a W<sub>3</sub>Be electrode on a-ZrO<sub>2</sub> was studied in r2SCAN (remark: a learned potential made the glass; this method failed a lab check: effective work function on HfO₂), where its EWF equals 4.048 eV. Within r2SCAN, crystalline MoNbC2 on amorphous Al2O3 with 4.5 O/nm² between them (remark: a learned potential made the glass; this method failed its lab check) is found to have an EWF of 4.621 eV.